DFT results

When NaVMo2O8 in C2/m is calculated with HSE06, the computed min. direct gap is 2.55 eV. When CaLa3Pt8 in R3m, No. 160 is calculated with r²SCAN, the EFG V_zz (Ca) is -0.19 ×10²¹ V/m², the asymmetry parameter η of the Ca EFG tensor is 0.00, the abs(C_Q) for Ca is 0.189 MHz and the highest nuclear quadrupole resonance frequency of calcium is 0.041 MHz.